Simulation summary

Compound, System, Functional, Remark, Thermodynamic charge-state transition energy (+1/0) measured from the valence band top of amorphous Al2O3 [eV]
V_O–H complex near the a-Al2O3/a-SiO2 interface, "in the amorphous Al2O3, 2.1 Å away from interface 1", TASK, one site in one model; a metastable level in HSE06; the same calculation in HSE06 missed its lab check, 4.72